reaction HfCpN* → HfN* + (Cp)* on Hf/N-terminated HfN(100)
functional: RPBE//rev-vdW-DF2
remark: this method puts whole depositions too far uphill; the program warned about an electronic state
ΔE of reaction with adsorbates at infinite separation: 0.77 eV